Calculated properties

trigonal IrTeBr (P3m1)
functional: PET-MAD-S 1.6+D3(BJ) (machine-learned potential)
lowest zone-center optical phonon frequency (negative if imaginary): 117.7 cm-1
mean phonon thermal conductivity κ_ph at a temperature of 300 K: 13.89 W m⁻¹ K⁻¹
κ_L (⊥ c, 300 K): 20.26 W m⁻¹ K⁻¹
lattice thermal conductivity parallel to c (300 K): 1.147 W m⁻¹ K⁻¹
orientation-averaged phonon thermal conductivity at room temperature for isotopically pure material: 14.07 W m⁻¹ K⁻¹